DFT results

crystal & symmetry & case & functional & remark & highest-frequency Γ mode without LO–TO splitting [cm-1] \\
\hline
NiAu2Zn & P4/mmm & - & PBEsol & without LO-TO splitting & 206 \\
Sc2AlN3 & P-3m1 & +2.4% biaxial strain in the (0001) plane & r2SCAN & without LO-TO splitting & 688 \\
Ca2HfS4 & I4/mmm & - & PBEsol & without LO-TO splitting & 414 \\
ordered In$_{0.5}$GaAl$_{0.5}$NAs & Pm & - & PBEsol & without LO-TO splitting & 559 \\
ordered Zr$_{0.5}$Ti$_{0.5}$PdCuIn & P$\bar{4}$m2 & - & MACE-MPA-0 (machine-learned potential) & without LO-TO splitting & 199 \\
VNbAs$_{2}$P$_{2}$ & Cm & - & r2SCAN & without LO-TO splitting & 370 \\
W$_{3}$S$_{8}$O & Cmmm & pressurized to 8 GPa & vdW-DF-cx & without LO-TO splitting & 623 \\
In2GaAsSb2 & P-4m2 & at 8 GPa & r2SCAN & without LO-TO splitting & 249 \\
TiSi$_{2}$C$_{3}$ & P3m1 & - & PET-OMAD-S (machine-learned potential) & without LO-TO splitting & 818 \\
RhPSe & P2$_{1}$3 & - & HSE06 & without LO-TO splitting & 413 \\
LiRhPdZn & F$\bar{4}$3m & - & WC & without LO-TO splitting & 448 \\
ScZrIr$_{2}$ & Fm$\bar{3}$m & - & PBEsol & without LO-TO splitting & 258 \\
TlInZnSiTe$_{4}$ & I222 & uniaxially strained by +1.5% along [100], zero transverse strain & HISS & without LO-TO splitting & 371 \\
ordered Cs$_{2}$PtSTe$_{0.5}$Se$_{0.5}$ & Cm & - & PET-OMAD-S (machine-learned potential) & without LO-TO splitting & 304 \\
ScTaN$_{2}$O & Pmc2$_{1}$ & constrained to the YTaN$_{2}$O lattice & r2SCAN & without LO-TO splitting & 942 \\
TiNbGaC & P6$_{3}$mc & - & PBEsol & without LO-TO splitting & 662 \\